DFT-HSE06 gives the Nᵢ-Ta_Hf associate in baddeleyite-type hafnium dioxide (remark: Ta_Hf–N_i can rearrange into a lower defect; another spin is within 0.1 eV) a M_tot (q = -4) of 2 μ_B.